Task: estimate the r2SCAN result for Ba2AuZn3 (Fmmm).
Answer: average Bader charge of Ba 1.21 e, average Bader charge of Au -1.17 e and average Bader charge of Zn -0.42 e

Q: What does r2SCAN give for TcAl12 (Im-3)?
A: The average Bader charge of Tc is -5.28 e and the average Bader charge of Al is 0.44 e.